Computed values

r2SCAN-L gives Sb at the Cr position (SbCr) in cubic Laves phase Cr2Ti (1 of 16 replaced) an electronic density of states near the Fermi level (within about 0.4 eV) of 0.829 states/eV per atom. DFT (r2SCAN) predicts that the (010) surface of V9Cu in Cmmm (7.9 Å film) has a calculated band-gap energy of 0.00 eV.